monoclinic MgFeMo2O8 (space group P2, no. 3)
functional: r2SCAN+U
energy of the lowest non-ferromagnetic order relative to the ferromagnetic state: -3 meV per magnetic atom

orthorhombic Y(OH)Se·H2O (space group Pmm2, no. 25)
functional: r2SCAN+rVV10
D_calc: 4.12 g/cm³
signed distance to the hull of all other phases (positive above): 24 meV atom⁻¹
energy of cohesion: 4.51 eV/atom